Calculated properties

m-hafnium oxide, complex formed by zirconium substituting for hafnium and a copper interstitial defect by r²SCAN → metastable transition level above valence band (+1/0) 4.04 eV, metastable transition level above valence band (0/-1) 3.82 eV